Compound; Space group; System; Functional; 900 K Seebeck coefficient when doped to 1e+18 carriers per cubic centimeter [uV/K]; 900 K Seebeck coefficient when doped to 1e+19 carriers per cubic centimeter [uV/K]; 900 K Seebeck coefficient when doped to 1e+20 carriers per cubic centimeter [uV/K]; 900 K Seebeck coefficient when doped to 1e+21 carriers per cubic centimeter [uV/K]
RbErS₂; #166; p-type carriers; r2SCAN + spin-orbit coupling; 708; 511; 318; 154
Li₂B₂Se₅; #15; p-type carriers; HSE06 + spin-orbit coupling; 706; 508; 316; 152
Ag3TaSe2S2; Cmm2; electrons; HSE06 + spin-orbit coupling; -735; -537; -339; -141
SrMgBiF; #129; electrons as charge carriers; HSE06 + spin-orbit coupling; -439; -354; -195; -92